Calculated properties

At the BEEF-vdW on rev-vdW-DF2 geometries level, an ordered monolayer of the phosphonic acid C8H19O3P (R-PO(OH)2 → RPO3* + H2, R = octyl) on clean nickel (111) surface (4.81 molecules per nm², 1 per cell) (remark: not checked against measurements) shows a ΔE_rxn per molecule (vs uncoated surface + gas, negative if favourable) of -0.60 eV and a work function Φ of the uncoated substrate of 5.28 eV.